Lu2Pd2Cd (P4/mbm) / DFT-r2SCAN / energy of formation -0.82 eV per atom
ZrSn₃Se₈ (zirconium tin selenide) (R3̄m, no. 166) / DFT-PBEsol / energy of formation -0.54 eV per atom
β-MgPd3 (Pm-3m) / PET-MAD-S 1.6 (machine-learned potential) / energy of formation -0.48 eV per atom
InGaAlAs₃ (indium gallium aluminum arsenide) (Imm2, no. 44) / MS2 (remark: doubtful: it includes the strain energy of another functional's geometry) / energy of formation -0.37 eV per atom
BaSrZr2O6 (Fm-3m) / DFT-r2SCAN (remark: doubtful: it includes the strain energy of another functional's geometry) / energy of formation -3.62 eV per atom
ordered Ta₀.₅Nb₀.₅C (P4/mmm, no. 123) / PW91 / energy of formation -0.66 eV per atom
niobium pentoxide (Nb₂O₅) (Pmmn, no. 59) / WC (remark: doubtful: it includes the strain energy of another functional's geometry) / energy of formation -2.74 eV per atom [experiment: Nb2O5 (phase not stated): formation enthalpy = -1905.8 kJ/mol, or -2.8218 eV/atom]
TlCuBa₂O₅ (Tl-1201) / DFT-PBE / energy of formation -1.47 eV per atom
Zr₃O (zirconium oxide) (R3̄c, no. 167) / DFT (LDA) (remark: doubtful: it includes the strain energy of another functional's geometry) / energy of formation -1.62 eV per atom
NbWTa₂Ge₈ (niobium tungsten tantalum germanide) (Pmmm, no. 47) / PBE+rVV10L / energy of formation -0.19 eV per atom
TaSSe (P6₃mc, no. 186) / rev-vdW-DF2 (remark: doubtful: it includes the strain energy of another functional's geometry) / energy of formation -1.00 eV per atom
intermetallic CoCu₂Al (R3̄m, no. 166) / PET-OMat-S (machine-learned potential) / energy of formation 0.06 eV per atom
ordered Sc₀.₅Al₀.₅N (Imma, no. 74) / DFT (LDA) (remark: doubtful: it includes the strain energy of another functional's geometry) / energy of formation -1.91 eV per atom
Al2AsSb (P-4m2) / PET-MAD-S 1.6 (machine-learned potential) / energy of formation -0.40 eV per atom
NiPdGeSi (Pm, no. 6) / DFT-r2SCAN / energy of formation -0.39 eV per atom
ZrWO5 (Pm) / DFT-PBEsol / energy of formation -2.67 eV per atom
ordered Si₀.₅Ge₀.₅ (Pmma, no. 51) / PET-MAD-S 1.6 (machine-learned potential) / energy of formation 0.00 eV per atom
MgGeSSe (R3m) / DFT-PBE / energy of formation -0.73 eV per atom
Hf₄VN₃ (hafnium vanadium nitride) (P6₃/mmc, no. 194) / PET-OMat-S (machine-learned potential) / energy of formation -1.29 eV per atom
Cu3Fe3MoO8 (R-3m) / PBE+U / energy of formation -1.32 eV per atom
indium oxybromide (InOBr) (Fddd, no. 70) / r2SCAN+D3(BJ)-ATM / energy of formation -1.14 eV per atom
Bi₂SbTe₃ (P3m1, no. 156) / optB86b-vdW (remark: doubtful: it includes the strain energy of another functional's geometry) / energy of formation -0.15 eV per atom
Cu6TaNbTe8 (P-42m) / PET-MAD-S 1.6 (machine-learned potential) / energy of formation -0.35 eV per atom
ordered InP₀.₂As₀.₄Sb₀.₄ (R3m, no. 160) / PET-OMat-S (machine-learned potential) / energy of formation -0.15 eV per atom